First-principles data

[DFT-HSE06] Hf2TaO5N (space group P-1): total magnetic moment per atom = 0.00 μB/atom
[DFT-r2SCAN] Sc2ZrTaOs3Ir (space group Pmm2): total magnetic moment per atom = 0.00 μB/atom
[DFT-r2SCAN] ScTiN2 (space group Fd-3m): total magnetic moment per atom = 0.00 μB/atom
[DFT-r2SCAN] TiMnOs2 (space group Fm-3m) (remark: the magnetic order is undecided): total magnetic moment per atom = 0.80 μB/atom
[r2SCANh] LiHf3NiPd2AlSn2 (space group Imm2): total magnetic moment per atom = 0.00 μB/atom
[DFT-r2SCAN] Lu2Hf3 (space group Cmcm): total magnetic moment per atom = 0.00 μB/atom
[DFT-r2SCAN] W7Ge2 (space group I4/mmm): total magnetic moment per atom = 0.00 μB/atom
[r2SCAN+rVV10] KYMgGe2Se6 (space group P312): total magnetic moment per atom = 0.00 μB/atom
[DFT-r2SCAN] CuAlGe2P4 (space group I-4): total magnetic moment per atom = 0.00 μB/atom
[DFT-r2SCAN] Pd3Au8In (space group P3m1): total magnetic moment per atom = 0.00 μB/atom
[DFT-r2SCAN] BaLa6Al2ThN6 (space group Amm2) (remark: the magnetic order is undecided): total magnetic moment per atom = 0.06 μB/atom
[DFT-r2SCAN] FePd4 (space group C2/m): total magnetic moment per atom = 0.91 μB/atom
[DFT-r2SCAN] LiTaWO6 (space group R3): total magnetic moment per atom = 0.00 μB/atom
[DFT-r2SCAN] TaW2Mo (space group Pmma): total magnetic moment per atom = 0.00 μB/atom
[DFT-PBEsol] Ba3Sc2Cu6In2O5 (space group Pmm2): total magnetic moment per atom = 0.00 μB/atom
[DFT-r2SCAN] TlGdSe2 (space group Fd-3m): total magnetic moment per atom = 0.00 μB/atom